First-principles data

PET-OMat-S (machine-learned potential) predicts that tetragonal SnZrSe4 (I-4, tetragonal) has a bulk modulus B_0 of 9 GPa.
BEEF-vdW predicts that tetragonal Ti3Al5 (P4/mmm, tetragonal) has a formation energy per atom of -0.30 eV per atom.
DFT-r2SCAN predicts that tetragonal Fr2AsIBr4 (I4mm, tetragonal) (constrained to the Fr2PIBr4 lattice) (remark: without LO-TO splitting) has a highest phonon wavenumber at q = 0 (without LO–TO splitting) of 230 cm-1.
DFT-r2SCAN predicts that rhombohedral SrThBr6 (R-3, rhombohedral) ((0001) biaxial strain, ε = +2%) has a cell volume per atom of 38.9 Å^3/atom.
SCAN predicts that hexagonal AuCu5 (P-62m, hexagonal) (remark: doubtful: it includes the strain energy of another functional's geometry) has a formation energy per atom of -0.02 eV per atom.
DFT-HSE06 predicts that orthorhombic Sc2Ru2Al (Immm, orthorhombic) has a D(E) averaged from about 0.2 eV below to about 0.2 eV above E_F of 0.439 states/eV per atom, a VRH shear modulus G of 34.16 GPa, a VRH-averaged elastic modulus E of 94.43 GPa, a Voigt-Reuss-Hill Poisson ratio ν_VRH of 0.382, an aggregate compressional wave velocity V_P of 5.435 km s⁻¹ and an aggregate shear-wave velocity V_S of 2.374 km s⁻¹.
DFT-HSE06 gives CaAu2AgZn2 (P-3m1) (-2% biaxial strain in the (0001) plane) a theoretical electronic band gap of 0.00 eV.
DFT-PBEsol gives tetragonal Y5Ga (P4/mmm, tetragonal) a cell volume per atom of 28.1 Å^3/atom.